## SrPt6Al12 (space group R-3m)
r2SCAN results
unscreened Drude plasma frequency ħω_p: 1.69 eV
smallest eigenvalue of the unscreened plasma frequency tensor: 1.57 eV
ħω of the lowest plasmon: 17.10 eV
absorptance averaged over the solar spectrum in the opaque limit: 45 %
light transmittance τv of a 10 nm layer: 18 %
width of the photon-energy range with hyperbolic dispersion: 0.00 eV

## InMn₄Zr₅ (space group P4/mmm, No. 123)
r2SCAN results
unscreened Drude plasma frequency ħω_p: 3.28 eV
smallest eigenvalue of the unscreened plasma frequency tensor: 1.16 eV
ħω of the lowest plasmon: 14.79 eV
localised surface plasmon Q factor (−ε1/ε2) for 633 nm light: 0.11
absorptance averaged over the solar spectrum in the opaque limit: 41 %
light transmittance τv of a 10 nm layer: 26 %

## Zn₂Rh₄FeV (space group P4/mmm, No. 123)
r2SCAN results
unscreened Drude plasma frequency ħω_p: 2.03 eV
smallest eigenvalue of the unscreened plasma frequency tensor: 1.86 eV
absorptance averaged over the solar spectrum in the opaque limit: 39 %
light transmittance τv of a 10 nm layer: 11 %
width of the photon-energy range with hyperbolic dispersion: 0.00 eV
average interband contribution to Im(ε) in the 800–2500 nm range: 39

## BaRhSnGe (space group P4/nmm)
r2SCAN results
unscreened Drude plasma frequency ħω_p: 4.89 eV
smallest eigenvalue of the unscreened plasma frequency tensor: 1.52 eV
ħω of the lowest plasmon: 10.94 eV
localised surface plasmon Q factor (−ε1/ε2) for 633 nm light: 0.50
absorptance averaged over the solar spectrum in the opaque limit: 44 %
light transmittance τv of a 10 nm layer: 38 %